crystal  case  theory  remark  lower bound on log10 of the ratio of uptake rates, Ru(0001) to SiO2, at 150 °C  lower bound on log10 of the ratio of uptake rates, Ru(0001) to SiO2, at 250 °C  upper limit of the common logarithm of the uptake rate on Ru(0001) divided by that on SiO2, 150 °C  upper limit of the common logarithm of the uptake rate on Ru(0001) divided by that on SiO2, 250 °C
pristine Ru(0001) compared to a-SiO2 with a surface OH density of 4.1 per nm²  initial uptake of (1-ethyl-1,4-cyclohexadiene)(ethylbenzene)ruthenium after the inhibitor butylphosphonic acid (100 Pa; a layer with a one-molecule gap in each cell wherever it stays), precursor partial pressure 10 Pa  transition-state theory on r2SCAN+rVV10 (no better than guessing on published processes)  this method missed its lab check on sticking probabilities; first steps on ideal surfaces, not a film's selectivity; one patch of a glass that a learned potential made; the limits are for a further step that takes 1 s or no time; the reference surface relaxed to a lower form; the slab has a lower form; this approach missed its lab check on selectivity; uptake on Ru(0001) may be too low; uptake on SiO2 is rough  -36.1  -28.6  -25.2  -21.1